the gas-phase dissociative ionization e⁻ + TaCl3I → TaCl3 + I⁺ + 2 e⁻ | PBE0-D3(BJ)//ωB97X-D3(BJ) (remark: not checked against measurements; includes a large, rough spin-orbit shift; a ground state's spin is unsure) | 0 K thermochemical threshold energy: 13.39 eV
the gas-phase dissociative ionization e⁻ + SiMeEt → SiMe + C2H5⁺ + 2 e⁻ | ωB97M-V//ωB97X-D3(BJ) (remark: not checked against measurements) | 0 K thermochemical threshold energy: 11.04 eV
ionizing electron–SiCl2(NH3) collision in the gas phase that yields the SiCl2 cation, a neutral NH3 fragment and 2 free electrons | B2GP-PLYP-D3(BJ)//ωB97X-D3(BJ) (remark: not checked against measurements) | 0 K thermochemical threshold energy: 10.36 eV
gas-phase dissociative electron attachment e⁻ + SeMe(SiH3) → SeMe + SiH3⁻ | ωB97M-V//ωB97X-D3(BJ) (remark: not checked against measurements) | 0 K thermochemical threshold energy: 1.66 eV
electron-impact cracking of IrH2F gas to IrHF⁺ + H + 2e⁻ | CCSD(T)//ωB97X-D3(BJ) (remark: not checked against measurements) | 0 K thermochemical threshold energy: 12.60 eV
dissociative electron capture by gaseous PtBr2 to give PtBr + Br⁻ | ωB97M-V//ωB97X-D3(BJ) (remark: not checked against measurements) | 0 K thermochemical threshold energy: -0.48 eV
gas-phase dissociative electron attachment e⁻ + Nb(NtBu)F → Nb(NtBu)⁻ + F | PBE0-D3(BJ)//ωB97X-D3(BJ) (remark: not checked against measurements) | 0 K thermochemical threshold energy: 5.10 eV
electron-impact cracking of SiH3F gas to SiH2F⁺ + H + 2e⁻ | CCSD(T)//ωB97X-D3(BJ) (remark: not checked against measurements) | 0 K thermochemical threshold energy: 12.05 eV